Simulation summary

## SbI3Br2Cl6 (space group P-1)
HSE06 results
calculated min. direct gap: 2.11 eV